When S-site P in cubic O1 Pa1 S1 (space group F4̄3m) (1/8 substitution) is calculated with PBEsol, the substitutional energy is 1.5 eV.
We ran PET-OMat-S (machine-learned potential) on S-site Sb (next to 4 Zn) in trigonal Mg1 S1 Se1 Zn1 (space group P3m1) (1/12 substitution) and found that its substitutional energy is 2.5 eV.
When Ag-site Hg (next to 3 Br and 3 Cl) in trigonal Ag3 Br2 Cl1 (space group P3̄m1) (1/12 substitution) is calculated with PBE, the substitutional energy is 0.5 eV.
We ran r²SCAN+rVV10 on W-site vanadium in trigonal Nb2 W1 (space group P3̄m1) (biaxially strained by +1% in the (0001) plane ({111} in cubic notation), substituted fraction 1/9) and found that its substitutional energy is 0.4 eV.
We ran MACE-MPA-0 (machine-learned potential) on Y substituting for Th in ThSbTe (space group P4/nmm) (1 in 8) and found that its substitutional energy is -0.2 eV.
We ran LDA on Si-site As (next to 3 Ge and 1 Si) in trigonal Ge1 Si2 (space group P3m1) (1/16 substitution) and found that its substitutional energy is 0.4 eV.
When C-site S in cubic C3 N1 Ti4 (space group Pm3̄m) (1/12 substitution) is calculated with vdW-DF (remark: doubtful: it includes the strain energy of another functional's geometry), the substitutional energy is 0.3 eV.
When B substituting for C in rock-salt GeC (space group Fm-3m) (1 in 16) is calculated with LAK (remark: doubtful: it includes the strain energy of another functional's geometry), the substitutional energy is -0.1 eV.
When Bi-site Cd in cubic Bi2 Cs1 (space group Fd3̄m) (1/16 substitution) is calculated with LDA (remark: doubtful: it includes the strain energy of another functional's geometry), the substitutional energy is 0.5 eV.
We ran r²SCAN on Si-site P (next to 4 Mo, 5 Si and 1 W) in orthorhombic Mo2 Si6 W1 (space group C222) (1/24 substitution) and found that its substitutional energy is 1.2 eV.
When Ge-site Bi in monoclinic Ge1 Si5 (space group C2/m) (1/6 substitution) is calculated with LDA (remark: doubtful: it includes the strain energy of another functional's geometry), the substitutional energy is 1.4 eV.
When C-site B (site 5 of 5) in trigonal C5 Ge1 Sn6 (space group P3m1) (1/15 substitution) is calculated with rVV10, the substitutional energy is -0.9 eV.
We ran SevenNet-0 (machine-learned potential) on Pb substituting for Na in NaIO2F2 (space group Cmcm) (1 in 4) and found that its substitutional energy is 1.2 eV.
When Te-site Br in hexagonal Mo1 S2 Ta1 Te2 (space group P6̄m2) (1/8 substitution) is calculated with PBE (remark: doubtful: it includes the strain energy of another functional's geometry), the substitutional energy is -1.4 eV.
We ran PBE on Pb substituting for Zr in HfZrN2 (space group R-3m) (1 in 7) (remark: doubtful: it includes the strain energy of another functional's geometry) and found that its substitutional energy is 6.7 eV.
When Nb-site Ti in cubic Laves phase NbCo₂ (1/8 substitution) is calculated with SevenNet-0 (machine-learned potential), the substitutional energy is -0.5 eV.
We ran r²SCAN on a substitutional Zr atom in tetragonal lanthanum metal (space group I4/mmm) (1/36 substitution) and found that its substitutional energy is 0.5 eV.
When N-site C in H₄NF phase I (1/6 substitution) is calculated with WC, the substitutional energy is 5.3 eV.
When Si-site Sb (site 2 of 2) in orthorhombic Si4 Ta1 Ti3 (space group Pmmm) (1/16 substitution) is calculated with PBEsol, the substitutional energy is 1.2 eV.
When Si substituting for P in hexagonal Na3P (space group P63/mmc) (1 in 6) is calculated with SevenNet-l3i5 (machine-learned potential), the substitutional energy is 2.0 eV.
When Cu substituting for Co in CsCo2As2 (space group I4/mmm) (1 in 10) is calculated with optB88-vdW (remark: doubtful: it includes the strain energy of another functional's geometry), the substitutional energy is 1.0 eV.
We ran MACE-MPA-0 (machine-learned potential) on Cs-site Rb in hexagonal caesium lithium sulphate (space group P6₃) (1/4 substitution) and found that its substitutional energy is 0.0 eV.
When B-site Zn in trigonal Al1 B1 N2 (space group P3m1) (-1% (0001) epitaxial strain, dopant fraction 1/9) is calculated with PBEsol, the substitutional energy is 2.9 eV.
When Li-site Zn in orthorhombic Ag3 Li1 O2 (space group Ibam) (1/4 substitution) is calculated with PBEsol, the substitutional energy is 1.8 eV.
When Se-site As in rhombohedral Cd1 Pb1 Se1 Te1 (space group R3m) (1/7 substitution) is calculated with LDA (remark: doubtful: it includes the strain energy of another functional's geometry), the substitutional energy is 1.2 eV.
We ran PET-OMat-S (machine-learned potential) on Si-site In in 2H-SiGe (1/18 substitution) and found that its substitutional energy is 0.8 eV.
We ran LDA on Ti-site Bi in ordered inverse spinel dizinc titanate (1/4 substitution) (remark: doubtful: it includes the strain energy of another functional's geometry) and found that its substitutional energy is 8.1 eV.
When P substituting for C (site 1 of 6) in SnSi5C6 (space group P3m1) (1 in 18) is calculated with PBE, the substitutional energy is 1.8 eV.
We ran PBE on Si-site Ge in rhombohedral Li2 Si1 (space group R3̄m) (1/8 substitution) (remark: doubtful: it includes the strain energy of another functional's geometry) and found that its substitutional energy is -0.3 eV.
We ran r²SCAN on Sn-site Mg (site 5 of 6) in triclinic Ge3 Si5 Sn6 (space group P1) (1/12 substitution) (remark: doubtful) and found that its substitutional energy is 0.6 eV.
We ran PBE+D3(BJ) on Ta-site Ti (8-fold site) in tetragonal Se1 Ta2 (space group P4/nmm) (1/16 substitution) and found that its substitutional energy is -1.1 eV.
When N-site C (site 7 of 8) in monoclinic Ge3 N8 Si3 (space group Pm) (1/16 substitution) is calculated with PBE+D3(BJ) (remark: doubtful: it includes the strain energy of another functional's geometry), the substitutional energy is 3.2 eV.